Compound & Space group & Case & Method & Result \\
\hline
Sc$_2$S & No. 194 & same cell size and shape as Sc$_2$Se & LDA & N(E) within ~0.2 eV of E$_F$ 1.757 states/eV per atom \\
Zr$_2$Mo & No. 12 & - & LDA (VWN) & N(E) within ~0.2 eV of E$_F$ 1.381 states/eV per atom; Fermi-surface average of v$_F$ 3.223 10⁵ m/s \\
Mg$_5$Y & No. 65 & [001], [100] shear strain component = +2.4% & HSE12s & N(E) within ~0.2 eV of E$_F$ 0.482 states/eV per atom; elastic strain energy 1.562 meV per atom; shearing stress (τ) 0.839 GPa \\
Sc$_2$O & No. 129 & - & LDA & N(E) within ~0.2 eV of E$_F$ 0.792 states/eV per atom \\